Calculated properties

## CsRb2NbSe3Te (Cm)
r2SCAN results
volume: 40 Å³ per atom

## Ga2In3As5 (Imm2, no. 44)
HISS results
volume: 26 Å³ per atom

## V2Rb2Br5Cl (Amm2, no. 38)
r2SCAN results
remark: not the ground state
volume: 30 Å³ per atom

## AgCd5Pd2 (Cmmm, no. 65)
r2SCAN+SOC results
volume: 18 Å³ per atom